## Sc7Zr2S11 (P-1)
r2SCAN+rVV10 results
ΔV/V_0 after Li uptake to a lower cutoff of 0.05 V: 90 %